{"compound": "orthorhombic CuLi2Cs3Te3", "space_group": "Cmme", "method": "r²SCAN+rVV10", "average volume per atom [Å³/atom]": 33.1}
{"compound": "orthorhombic Sc4GeTe3", "space_group": "Cmmm", "method": "r²SCAN+rVV10", "magnetic moment per atom [μB per atom]": 0.00}
{"compound": "tetragonal Ga3CuP2Se2", "space_group": "P-4m2", "method": "HSE06 with spin-orbit coupling where it matters, averaged at 300 K, over all directions", "⟨m_h*⟩ (HSE06) [mₑ]": 0.69}
{"compound": "MgSiO3 post-perovskite (111)", "space_group": "Cmcm", "method": "r2SCAN", "E_surf [J/m²]": 1.12}
{"compound": "trigonal Ru9Li", "space_group": "P-3m1", "method": "r2SCAN", "average volume per atom [Å³/atom]": 13.7}
{"compound": "trigonal Al3Si2AsS2", "space_group": "P3m1", "method": "HSE06", "E_form [eV atom⁻¹]": -0.61}
{"compound": "Zr19Te20", "space_group": "P63/mmc", "method": "r2SCAN", "average volume per atom [Å³/atom]": 24.8}
{"compound": "cubic SnNi4Sb12", "space_group": "Im-3", "method": "r2SCAN", "E_form [eV atom⁻¹]": -0.06}